Calculated properties

When LaAu₅ [F4̄3m, #216] is calculated with GGA-PBEsol, the average DOS within approximately ±0.2 eV of the Fermi level is 0.494 states/eV per atom, the Voigt–Reuss–Hill shear modulus is 30.51 GPa, the Hill-averaged Young's modulus is 85.08 GPa, the elastic modulus C11 is 173.1 GPa, the elastic modulus C12 is 114.8 GPa and the elastic modulus C44 is 31.47 GPa.